KFe2As2 [I4/mmm] was studied in DFT (PBE), where its density equals 4.79 g/cm³, its energy above competing phases equals -35 meV/atom, its cohesive energy equals 3.63 eV/atom and its states at Fermi level equals 0.61 per eV per atom.

Within DFT (PBE), tetragonal calcium fluoride (CaF2) [#129] is found to have a density of 3.23 g/cm³, an energy above competing phases of 105 meV/atom and a cohesive energy of 5.23 eV/atom. In experiments on CaF2 (Fm-3m), the cohesive energy is 1548 kJ/mol (enthalpy of atomization). In experiments on CaF2 (fluorite, Fm-3m), the density is 3.2 g/cm³.